GaN, hydrogen–vacancy complex (H_i–V_N), charge +1, spin 1/2, about Cs symmetry, nucleus: Ga with 1 H at 1.79 Å and 3 N at 1.90 to 1.93 Å, 3.43 Å from the atom with the most spin
functional: HSE06 hybrid DFT
remark: this charge is never the stable one
e²qQ/h for ⁶⁹Ga: 55.7 MHz
η: 0.22
net unpaired spin inside the atomic Voronoi polyhedron: 0.009 electrons
l = 0 projected spin population in the atom's PAW sphere: 0.003 electrons
atomic p spin population ρp (PAW sphere): 0.005 electrons
atomic d spin population ρd (PAW sphere): 0.005 electrons

beta-Ga2O3, hydrogen–nitrogen complex (H_i–N_O), charge +1, spin 1/2, on the O site with 3 Ga at a mean 1.87 Å, about C1 symmetry, nucleus: Ga with 4 O at 1.81 to 1.88 Å, 3.4 Å from the atom with the most spin
functional: r2SCAN on HSE06 geometries
remark: this charge is never the stable one
e²qQ/h for ⁶⁹Ga: -23.3 MHz
net unpaired spin inside the atomic Voronoi polyhedron: -0.001 electrons

alpha-quartz SiO2, gallium–carbon complex (Ga_Si–C_O), charge -1, spin 1, about C1 symmetry, nucleus: Ga with 3 O at 1.81 to 1.82 Å and 1 C at 1.89 Å, part of the defect, 1.89 Å from the atom with the most spin
functional: r2SCAN on HSE06 geometries
e²qQ/h for ⁶⁹Ga: -28.6 MHz
net unpaired spin inside the atomic Voronoi polyhedron: 0.019 electrons

InGaZnO4 (P2/m), substitutional sulfur on the oxygen site (S_O), Ga and Zn ordered in rows, charge +1, spin 1/2, on the O site with 2 Ga and 2 Zn at a mean 2.03 Å, about Cs symmetry, nucleus: Ga with 3 O at 1.82 to 1.89 Å and 1 S at 2.25 Å, 2.25 Å from the atom with the most spin, mean of 2 alike
functional: HSE06 hybrid DFT
remark: this charge is never the stable one; the sign means little, as η is near 1
e²qQ/h for ⁶⁹Ga: -29.0 MHz
η: 0.94

α-Al2O3, substitutional gallium on the aluminum site (Ga_Al), charge +1, spin 1/2, about C1 symmetry, nucleus: Ga with 5 O at 1.83 to 2.04 Å, part of the defect, 2.4 Å from the atom with the most spin
functional: r2SCAN on HSE06 geometries
e²qQ/h for ⁶⁹Ga: 23.0 MHz
net unpaired spin inside the atomic Voronoi polyhedron: 0.000 electrons